Calculated properties

LiAlTe2 (I-42d) was studied in B3LYP, where its high-frequency dielectric constant ε∞ equals 5.38, its frequency of the lowest Γ-point optical mode equals 60 cm⁻¹ and its highest phonon frequency at Γ with the non-analytical term correction equals 341 cm⁻¹.

Within r²SCANh, HgZn3S4 (Pmn2_1) is found to have a high-frequency dielectric constant ε∞ of 5.68, a frequency of the lowest Γ-point optical mode of 38 cm⁻¹ and a highest phonon frequency at Γ with the non-analytical term correction of 344 cm⁻¹.

Within HSE, AgHg2GaS4 (I-42m) is found to have a high-frequency dielectric constant ε∞ of 6.71, a frequency of the lowest Γ-point optical mode of 31 cm⁻¹ and a highest phonon frequency at Γ with the non-analytical term correction of 356 cm⁻¹.

Within r²SCAN, layered hexagonal MgMoN2 is found to have a high-frequency dielectric constant ε∞ of 11.17, a frequency of the lowest Γ-point optical mode of 124 cm⁻¹, a highest phonon frequency at Γ with the non-analytical term correction of 799 cm⁻¹ and a mean wavenumber of the polar vibrational modes of 391 cm⁻¹.

BaW2O6 (C2/m) was studied in r²SCANh, where its high-frequency dielectric constant ε∞ equals 4.40, its frequency of the lowest Γ-point optical mode equals 84 cm⁻¹ and its highest phonon frequency at Γ with the non-analytical term correction equals 815 cm⁻¹.

Within HSE06, on the structure from r²SCAN+U, Na2CoGeO4 (Pmn2_1) is found to have a high-frequency dielectric constant ε∞ of 2.81.

Within HSE, Ca3WO6 (tricalcium tungstate) (R-3) is found to have a high-frequency dielectric constant ε∞ of 3.49, a frequency of the lowest Γ-point optical mode of 104 cm⁻¹ and a highest phonon frequency at Γ with the non-analytical term correction of 828 cm⁻¹.

Within HSE, stannite Cu2CdSiTe4 is found to have a high-frequency dielectric constant ε∞ of 9.00, a frequency of the lowest Γ-point optical mode of 45 cm⁻¹ and a highest phonon frequency at Γ with the non-analytical term correction of 376 cm⁻¹.

AgCd2AlS4 (I-42m) was studied in r²SCANh, where its high-frequency dielectric constant ε∞ equals 5.06, its frequency of the lowest Γ-point optical mode equals 44 cm⁻¹ and its highest phonon frequency at Γ with the non-analytical term correction equals 464 cm⁻¹.

NaErTi2O6 (Pmc2_1) was studied in r²SCAN, where its high-frequency dielectric constant ε∞ equals 5.29.

ZnSc2O4 (C2/m) was studied in r²SCANh, where its high-frequency dielectric constant ε∞ equals 4.03, its frequency of the lowest Γ-point optical mode equals 85 cm⁻¹ and its highest phonon frequency at Γ with the non-analytical term correction equals 800 cm⁻¹.

MgTa2N4 (Cmcm) was studied in HSE, where its high-frequency dielectric constant ε∞ equals 9.11, its frequency of the lowest Γ-point optical mode equals 23 cm⁻¹ and its highest phonon frequency at Γ with the non-analytical term correction equals 898 cm⁻¹.

Within r²SCANh, Sr2B2O5 (P21/c) is found to have a high-frequency dielectric constant ε∞ of 2.66, a frequency of the lowest Γ-point optical mode of 62 cm⁻¹ and a highest phonon frequency at Γ with the non-analytical term correction of 1510 cm⁻¹.

Within B3LYP, chalcopyrite silver aluminum disulfide is found to have a high-frequency dielectric constant ε∞ of 4.89, a frequency of the lowest Γ-point optical mode of 47 cm⁻¹ and a highest phonon frequency at Γ with the non-analytical term correction of 477 cm⁻¹.

Within r²SCAN, Y2Ti2O7 (yttrium dititanate) (P2_1/c) is found to have a high-frequency dielectric constant ε∞ of 3.90, a frequency of the lowest Γ-point optical mode of 49 cm⁻¹ and a highest phonon frequency at Γ with the non-analytical term correction of 952 cm⁻¹.

Within B3LYP, AgCd2AlO4 (I-42m) is found to have a high-frequency dielectric constant ε∞ of 3.92, a frequency of the lowest Γ-point optical mode of 54 cm⁻¹ and a highest phonon frequency at Γ with the non-analytical term correction of 739 cm⁻¹.